DFT results

Q: What does PBEsol on r2SCAN+rVV10 geometries give for a shorted capacitor of polar (Pca21) Hf0.5Zr0.5O2 (001) between Ti-ended TiN(111) electrodes (8 cation planes thick, ordered alloy, rock-salt TiN strained to fit the film, abrupt single-domain model, polarization counted from cubic fluorite, with Ru in place of the metal of the electrode's first plane at its top interface, polarized toward the top interface) (remark: not checked against measurements)?
A: The out-of-plane E-field in the film (negative if depolarizing) is 8.3 MV/cm.

Task: estimate the r2SCAN result for Sr on Hf's site next to Ta on Hf's site in monoclinic HfO2 (space group P21/c) (charge -1, atom: Ta with 7 O at 1.90 to 2.25 Å, part of the defect).
Answer: Ta Bader charge q (ground state) 2.91 e

Q: What does optB88-vdW//rev-vdW-DF2 give for HCOOH adsorbed on Mo(110) precovered with 2.9 (CH3)3CN per nm² (1.75 nm² cell) (remark: the same calculation in rev-vdW-DF2 missed its lab check on clean surfaces)?
A: The adsorption energy E_ads (negative = bound) is -1.30 eV.

Q: What does LAK on r2SCAN geometries give for Cd-doped InAlP2 (P-4m2, 3.12% of Al sites substituted, 3.4×10²⁰ cm⁻³) (long-range-ordered alloy, regularly spaced neutral dopants, constrained to the pristine r2SCAN cell, no SO coupling) (remark: not checked against measurements)?
A: The EV − EF is 0.118 eV and the Fermi level position below the conduction band minimum is 2.404 eV.